| crystal | space group | case | theory | remark | result |
|---|---|---|---|---|---|
| amorphous GeSe2 | - | reaction Se-Se + HF → Se-F + H-Se of one molecule with one Se-Se bond, at one 2.31 Å bond picked as typical, with the attacked Se bonded to 1 Se and 1 Ge, and the leaving Se to 1 Se and 1 Ge at an angle of 100° to the bond | rev-vdW-DF2 on r2SCAN+rVV10 geometries | the same calculation in r2SCAN+rVV10 missed its lab check on reaction energies; a learned potential made the glass; the attacked bond doesn't fully break | ΔE_rxn (vs. free molecule + empty glass, negative = favourable) 1.41 eV |
| amorphous SiO2 with 1.4 free OH per nm² | - | etch step (*O)3Si(OH) + HF(g) → (*O)2SiF(OH) + *OH (HF breaking the Si-O back bond, with a neighbouring group of the surface as the proton's relay), at the Si that starts bonded to O at 1.62, O at 1.64, O at 1.64 and O at 1.66 Å, whose 1.64 Å bond breaks, 1.45 nm² cell | transition-state theory on RPBE//r2SCAN+rVV10 | r2SCAN+rVV10 missed its lab check on barriers; one patch of a glass that a learned potential made; one site of one small amorphous model; other bonds change too; the surface is metastable, as it has a lower form | log10 of the reaction rate per free site in s⁻¹ from the gas phase at 1 Torr and 25 °C -24.3; log10 of the reaction rate per free site in s⁻¹ from the gas phase at 1 Torr and 250 °C -12.9; log10 of the reaction rate per free site in s⁻¹ from the gas phase at 1 Torr and 600 °C -6.9; base-10 logarithm of the first-order rate constant in s⁻¹ for reaction of the adsorbed reactant at 25 °C -16.7 |
| F-atom loss on electron ionization of gaseous POF2 (products: POF⁺ + F + 2 e⁻) | - | - | CCSD(T)//ωB97X-D3(BJ) | not checked against measurements | 0 K thermochemical threshold energy 15.10 eV |
| amorphous indium gallium zinc oxide with an atomic ratio of In:Ga:Zn = 2:1:1 | - | In atom (bonded to 6 O at 2.09 to 2.45 Å), defect-free, quenched sample 5 | HSE06 on r2SCAN geometries | such values missed their lab check, which had only other elements; a learned potential made the glass | C_Q(¹¹⁵In) -196 MHz |
| amorphous indium gallium zinc oxide with an atomic ratio of In:Ga:Zn = 2:1:2 | - | In atom (neighbours O at 2.06, 2.07, 2.13 and 2.13 Å; nearest metal Zn at 3.14 Å; 1.91 Å from the defect) at an O vacancy (charge +1; the missing O was bonded to 1 In, 1 Ga and 1 Zn; nearest metals Zn at 1.8 Å, In at 1.9 Å, Ga at 2.4 Å, Zn at 3.0 Å and In at 3.3 Å) | LAK on r2SCAN geometries | a learned potential made the glass; this form is never the stable one in HSE06 | atomic s spin population ρs in the PAW sphere 0.030 electrons; spin-up minus spin-down p occupancy of the atom's PAW sphere 0.032 electrons; nd↑ − nd↓ in the atom's PAW sphere 0.016 electrons |
| melt-quenched amorphous InGaZnO4 (quench rate 3 K/ps) | - | Zn atom (bonded to 4 O; 3.66 Å from the defect) at interstitial H (charge -1; as a hydroxyl; nearest metals Ga at 2.6 Å, Ga at 2.6 Å, Zn at 3.1 Å, Zn at 3.1 Å and Zn at 3.2 Å) | r2SCAN | such values missed their lab check; a learned potential made the glass; metals trap two of the electrons, and in HSE06 such forms are almost never as stable as charge +1; includes a lasting rearrangement of the glass | ⁶⁷Zn C_Q 8.9 MHz; asymmetry parameter η of the electric field gradient tensor 0.80 |
| CH3NCH(O)O* fragmentation step giving CH3N* + HCOO* on an Cu(111) slab | - | - | r2SCAN+rVV10//rev-vdW-DF2 | not checked against measurements | ΔrE for separately adsorbed species -1.04 eV |
| h-BN | - | Se at the N position | HSE06 | this method missed its lab check | q_max (stable charge states) 1 e; lower limit of the stable charge states -1 e |
| monoclinic HfO2 | P21/c | N at the O position complexed with F at the O position, charge +1, spin 1/2, on the O site with 3 Hf at a mean 2.08 Å and the O site with 3 Hf at a mean 2.08 Å, about C1 symmetry, nucleus: O with 3 Hf at 2.03 to 2.15 Å, 2.72 Å from the atom with the most spin | HSE06 | this charge is never the stable one | ¹⁷O A-tensor eigenvalue of smallest magnitude -8.20 MHz; ¹⁷O principal hyperfine coupling constant (middle by magnitude) -8.50 MHz; ¹⁷O A-tensor eigenvalue of largest magnitude -29.9 MHz; core-polarization contribution to the ¹⁷O isotropic hyperfine coupling constant 5.83 MHz |
| zinc-blende GaP | F-43m | Hf on Ga's site, with the pure elements as reservoirs | rev-vdW-DF2 with HSE06 band edges | not checked against measurements | formation energy (EF = Eg/2) 0.86 eV; preferred defect charge q with the electron chemical potential at mid-gap 1 e |
| gas-phase dissociative ionization e⁻ + Te(NMe2)(OH) → Te(NMe2)⁺ + OH + 2 e⁻ | - | - | PBE0-D3(BJ)//ωB97X-D3(BJ) | not checked against measurements | 0 K thermochemical threshold energy 10.10 eV |
| bare Co(0001) | - | reaction HfCl4 → HfCl3* + Cl* at a full inhibitor layer of 3-hexyne (bound by hexyne → C6H9* + ½ H2; 3.4 per nm²), less one molecule per cell,, 1.47 nm² cell | r2SCAN+rVV10 | - | length of the reacting Hf–Cl bond in the transition-state structure 3.00 Å; length of the reacting Cl–Co bond in the transition-state structure 2.27 Å |
| InP(110) surface | F-43m | 18.8 Å slab, relaxed in the 1×1 cell, cut between atomic planes 2.09 Å apart, with In and P outermost on both sides, for the In atom 2.22 Å below the outermost atom | r2SCAN | - | outward displacement from the ideal bulk position 0.09 Å; in-plane displacement from the bulk position 0.01 Å; QTAIM atomic charge 0.92 e; minimum In-P distance 2.564 Å |
| Ta on Mo's site beside a vacancy of Te in free-standing monolayer 2H-MoTe2 | - | - | HSE06 | - | favored charge state with the Fermi energy at the gap centre -1 e; upper end of the range of stable charges 0.00 e; lower limit of the stable charge-state range -1 e |
| TiN(100) (clean surface) | - | bis(ethylcyclopentadienyl)ruthenium adsorbed on a full inhibitor layer of HCOOH (bound by HCOOH → CHO2* + ½ H2; 5.6 per nm²), 1.78 nm² cell | transition-state theory on optB88-vdW//r2SCAN+rVV10 | not checked against measurements; with estimated vibrations | Arrhenius activation energy Ea,des for desorption of the intact molecule, T = 250 °C 0.89 eV; log10 of the first-order rate constant for molecular desorption in s⁻¹ at 150 °C 7.6; log10 of the first-order rate constant for molecular desorption in s⁻¹ at 250 °C 9.6; log10 of the first-order rate constant for molecular desorption in s⁻¹ at 350 °C 11.0 |
| Si-C bond breaking by OH⁻ in the water-solvated Si(OH)F2-CH3 cluster model of a low-permittivity organosilicate | - | 3 further explicit waters, etchant at 1 mol/L, associative path | PBE0-D3(BJ)/SMD//B3LYP-D4 | this method missed its lab check; the change with temperature is unreliable | log10 of the Eyring rate constant per bond (s⁻¹) at 80 °C and 1 M etchant -8.6 |
| organosilicate glass (SiCOH) with one methyl group to each Si (modelled as Si22C22O33H66) | - | one CO molecule, at one cell's bottleneck, centred 1.76 Å from the nearest atom of the undisturbed glass, closest contact O to H 2.34 Å | r2SCAN+rVV10 | the glass is a bond-switching model | hop length 6.1 Å; Δr_max of the glass atoms (initial to final state of the jump) 1.3 Å; migration energy Em for that individual jump from its shallower side, computed with coarser settings 0.18 eV; ETS − E(deeper site) for that single hop at coarser settings 0.40 eV |
| H-covered Si(001)-2×1, with one C atom just under the site | - | reaction Si3H8(g) + H* → SiH3* + Si2H6(g) (exchange with a surface group; the molecule's Si atom gives one of its own H atoms to the leaving group, and takes the surface's) at a surface Si atom, 2.36 nm² cell | ωB97M-V//r2SCAN+rVV10 with a CCSD(T) cluster correction | not checked against measurements | adsorption energy before reaction (negative if bound) -0.60 eV; ΔE_rxn from the separated reactants to the separated products -0.24 eV; reaction energy to the adsorbed product state, referenced to the separated reactants, before desorption -0.50 eV; desorption energy of the volatile product 0.26 eV |
| the gas-phase dissociation i-C3F7OCH3⁻ (in loosely held pieces) → i-C3F7 + OCH3⁻ | - | parent molecule: heptafluoroisopropyl methyl ether | ωB97M-V//ωB97X-D3(BJ) | not checked against measurements | E_diss at 0 K 3.09 eV |
| H-terminated Si(001)-(2×1) with rebonded SB steps | - | reaction Si2H6(g) + H* → Si2H5* + H2(g) (exchange with a surface group; the molecule's Si atom gives one of its own H atoms to the leaving group, and takes the surface's) at a surface Si atom that is rebonded to a step, 4.73 nm² cell | HSE06-D3(BJ)//r2SCAN+rVV10 | not checked against measurements | adsorption energy before reaction (negative if bound) -0.56 eV; ΔE_rxn from the separated reactants to the separated products -0.49 eV; reaction energy to the adsorbed product state, referenced to the separated reactants, before desorption -0.56 eV; desorption energy of the volatile product 0.08 eV |
| the product complex of the gas-phase silylation HfF4 + SiH4 → Hf(SiH3)F3 + HF | - | singlet | ωB97X-D3(BJ) | - | H–F separation for the bond created by the reaction 0.96 Å; H-F Mayer bond order (bond formed by the reaction) 0.84 |
| Al_Hf in the TiN(001)/a-HfO2/TiN(001) stack with 5.2 excess O per nm² | - | 5.6 Å from the electrode's outer plane at interface 1, in the amorphous HfO2, at a site bonded to 7 O, 8.6×10¹³ per cm² | r2SCAN | one site in one model; includes a wider rearrangement of the stack; not checked against measurements | defect formation energy with EF at the electrode's Fermi level, referenced to bulk fcc Al and hcp Hf 2.49 eV |
| the gas-phase dissociative electron attachment e⁻ + Sn(OAc) → Sn⁻ + OAc | - | - | CCSD(T)//ωB97X-D3(BJ) | not checked against measurements | 0 K thermochemical threshold energy 2.86 eV |
| interstitial H near the SiO2/Si(110) interface | - | 5.2 Å into the amorphous SiO2 from interface 2, bonded to 1 O at charge +1, bonded to 1 Si at charge -1 | TASK | one site in one model; its depth differs with its charge; the same calculation in HSE06 missed its lab check | (+1/-1) charge transition level above the Si VBM 0.94 eV |